Computed values

Compound; Symmetry; System; Method; Result; observed
tetragonal Bi2GdO4Br; No. 123; -; r²SCAN+rVV10; "largest atomic moment 6.89 μB; magnetisation 0.00 T; lead of parallel spins over the best other order -1 meV per magnetic atom"; -
MnZn2As2; P-3m1; -; HSE06; calculated least direct gap 1.43 eV; -
hexagonal intermetallic Zr5Ga3; No. 193; -; r2SCAN; "density 6.76 g/cm³; energy above competing phases 0 meV/atom; cohesive energy 5.20 eV/atom; states at Fermi level 0.63 per eV per atom"; -
monoclinic cesium iridium chloride (CsIrCl5); No. 13; -; r²SCAN+rVV10; volume 25.7 Å³/atom; -
ThPa2U; I4/mmm; -; r2SCAN; "largest atomic moment 2.23 μB; magnetisation 0.00 T; size of the spin polarisation at Fermi level 0.0 %; lead of parallel spins over the best other order -25 meV per magnetic atom"; -
cubic ZrBaO3; -; -; PBE0; energy of formation -3.45 eV/atom; formation enthalpy -3.6886 eV/atom (298 K)
orthorhombic SrSi2O2N2; No. 36; -; r²SCAN+rVV10; energy of formation -2.32 eV/atom; -
monoclinic Mg4Rb3Sb5O18; No. 5; NSP calculation; r²SCAN+rVV10; "density 4.19 g/cm³; cohesive energy 4.56 eV/atom"; -
trigonal intermetallic TaMnCo2; No. 156; -; r2SCAN; volume 12.8 Å³/atom; -
MgSO3·5H2O; P1; -; r2SCAN; "density 1.89 g/cm³; energy above competing phases 43 meV/atom; cohesive energy 3.82 eV/atom"; -
orthorhombic BeSiO3; No. 72; -; r2SCAN; energy of formation -2.99 eV/atom; -
hexagonal intermetallic EuZnSn; No. 194; -; r2SCAN; energy of formation -0.62 eV/atom; -